Computed values

a-SiO<sub>2</sub> with a surface OH coverage of 4.1 per nm², dichlorobis(cyclopentadienyl)hafnium adsorbed on a full inhibitor layer of acetic acid (bound by AcOH + OH* → C2H3O2* + H2O; 3.4 per nm²), less one molecule per cell,, 1.45 nm² surface unit cell; r2SCAN+rVV10 (remark: one patch of a glass that a learned potential made; the slab has a lower form); nearest-neighbour distance from the molecule's Cl to surface H 2.27 Å; height of the precursor Hf atom above the topmost heavy atom of the undisturbed layer 0.4 Å; Bader charge of the adsorbate 0.04 e